Computed values

## WNb2 (space group P-3m1), biaxial ε_∥ = +1%, (0001) plane
DFT-r2SCAN results
remark: without LO-TO splitting
highest Γ-point phonon frequency: 215 1/cm

## LuTaO4 (space group P-4m2), under an applied pressure of 5 GPa
DFT-PBEsol results
remark: without LO-TO splitting
highest Γ-point phonon frequency: 682 1/cm

## YInN2 (space group R-3m)
PET-OMat-S (machine-learned potential) results
remark: without LO-TO splitting
highest Γ-point phonon frequency: 558 1/cm

## MgCu2-type SrAl2 (space group Fd-3m)
RPBE results
remark: without LO-TO splitting
highest Γ-point phonon frequency: 280 1/cm